Simulation summary

rock-salt cadmium oxide
functional: PBE
DOS within ~0.2 eV of EF: 0.038 states/eV per atom

In2SbBi (P21/m), (010) surface, 7.2 Å film
functional: PBE
remark: doubtful
DOS within ~0.2 eV of EF: 0.503 states/eV per atom

orthorhombic RuIrNiCu (110) (Pmm2, #25), film thickness 8.7 Å
functional: LDA
DOS within ~0.2 eV of EF: 1.162 states/eV per atom

PtCu4, (001) film, about 13 Å thick ({110} on the underlying cubic axes), with Au for the outermost Cu
functional: PBE
DOS within ~0.2 eV of EF: 0.430 states/eV per atom

rhombohedral AgSnTeSe (R3m, #160)
functional: WC
DOS within ~0.2 eV of EF: 0.308 states/eV per atom
mean Fermi speed: 7.796 10⁵ m/s

GaAl2 (C2/c), (001) surface, 11.5 Å film
functional: PBEsol
remark: doubtful
DOS within ~0.2 eV of EF: 0.558 states/eV per atom

trigonal CuZnO2 (P3m1, #156)
functional: PBE+U
DOS within ~0.2 eV of EF: 0.557 states/eV per atom
mean Fermi speed: 2.582 10⁵ m/s

rhombohedral In2Au3Sb5 (11-20) (R3m, #160), film thickness 6.7 Å
functional: WC
remark: doubtful
DOS within ~0.2 eV of EF: 0.268 states/eV per atom